Simulation summary

Formula  Functional  Result
SiC (polytype 4H, dopant Al, dopant concentration 10^19.5/cm³, growth temp. 1600 °C, anion share 0.7)  VASP (PBEsol)  log10 of the holes per cm³ 18.75; log10 of the compensating charge per cm³ 14.44; supersaturation -0.421 eV
ZnTe containing 10^17.25 Li atoms/cm³, grown at 600 °C and anion richness 1 (0 = anion-poor, 1 = anion-rich)  Ours   (r2SCAN)  log10 of the holes per cm³ 18.41; log10 of the solubility per cm³ 20.09; supersaturation -0.778 eV